Simulation summary

1. Fe2RhCo [Cmmm], +1% biaxial strain in the (100) plane: DFT-PBE density of states within about 0.2 eV of the Fermi level 0.813 states/eV per atom, spin polarisation near the Fermi level -66.88 %, largest spin moment on one atom 3.013 μB
2. InCuO<sub>2</sub> [P4mm], pressurized to 12 GPa: DFT-PBEsol density of states within about 0.2 eV of the Fermi level 0.259 states/eV per atom, mean Fermi velocity 6.162 10⁵ m/s
3. SnAgIn<sub>2</sub> [P-3m1]: DFT-PBE density of states within about 0.2 eV of the Fermi level 0.430 states/eV per atom
4. Bi<sub>2</sub>Ca<sub>4</sub>PN [Amm2], using the Sr<sub>4</sub>Bi<sub>2</sub>PN cell parameters: DFT-PBE density of states within about 0.2 eV of the Fermi level 0.197 states/eV per atom